Computed values

Within DFT (LDA), ZrMo2CN2 in I4mm (on the lattice of ZrNb2CN2) is found to have a D(E) averaged from about 0.2 eV below to about 0.2 eV above E_F of 0.456 states/eV per atom.

Ag4Al in Immm (at 15 gigapascals) was studied in AM05, where its D(E) averaged from about 0.2 eV below to about 0.2 eV above E_F equals 0.231 states/eV per atom.

L12 NbRh3 was studied in r2SCAN-L, where its D(E) averaged from about 0.2 eV below to about 0.2 eV above E_F equals 0.594 states/eV per atom and its average v_F equals 5.032 10⁵ m/s.

PtNi5 in Cmmm (on the lattice of CoNi5) was studied in DFT-PBEsol, where its D(E) averaged from about 0.2 eV below to about 0.2 eV above E_F equals 1.509 states/eV per atom, its spin polarization around the Fermi energy equals -66.68 % and its max. atomic spin moment m_s equals 0.648 Bohr magnetons.

MoRh2 in Cmcm (same cell size and shape as MoPd2) was studied in vdW-DF3-opt1, where its D(E) averaged from about 0.2 eV below to about 0.2 eV above E_F equals 0.995 states/eV per atom.

Zn2BiS in R-3m was studied in DFT (LDA), where its D(E) averaged from about 0.2 eV below to about 0.2 eV above E_F equals 0.271 states/eV per atom and its average v_F equals 8.729 10⁵ m/s.

Within DFT-PBEsol, HfZr4 in Immm (ε_biax = +2% in the (010) plane, all other strains zero) is found to have a D(E) averaged from about 0.2 eV below to about 0.2 eV above E_F of 0.934 states/eV per atom, an E_strain of 13.03 meV atom⁻¹ and an average in-plane stress (tensile positive) of 4.511 GPa.

Within DFT-HSE06, SrRhAl6 in P4/mmm is found to have a D(E) averaged from about 0.2 eV below to about 0.2 eV above E_F of 0.315 states/eV per atom.